With r2SCAN+rVV10, we obtain for K₂HfS₃ (P6₃/mcm) a density of 3.83 g/cm³ and a cohesive energy of 4.67 eV/atom.